Within r2SCAN+rVV10, Cu3SbSe3 (P212121) is found to have a maximum acousto-optic figure of merit M2 for longitudinal waves of 515.78 10⁻¹⁵ s³/kg, a maximum Brillouin figure of merit n⁷p²/(ρv) of 13165.5 10⁻⁹ m² s/kg, a mean refractive index change per unit pressure of 74.50 10⁻³ per GPa and a largest stress-optical coefficient of 65.7 per TPa.
Within r2SCAN, from the Fermi surface, CaCu4P3 (P4/mmm) is found to have a mean intraband plasma frequency of 4.23 eV.